DFT results

BaFe2PbO6 [P4/mmm] by GGA-PBE -> density of states within about 0.2 eV of the Fermi energy 0.218 states/eV per atom, electron spin polarization in an energy window around EF -8.97 %, maximum spin magnetic moment on a single atom 2.860 Bohr magnetons
HfMoCN [P3m1] by r²SCAN -> density of states within about 0.2 eV of the Fermi energy 0.342 states/eV per atom, average vF 4.006 10⁵ m/s
CuSnO2, 2D sheet, uniaxial strain εxx = +1%, x ∥ shortest lattice vector by PBE+D3(BJ)+U (remark: doubtful) -> density of states within about 0.2 eV of the Fermi energy 0.256 states/eV per atom
Sr2TiOsS6 [I4/m] by GGA-PBE -> density of states within about 0.2 eV of the Fermi energy 0.648 states/eV per atom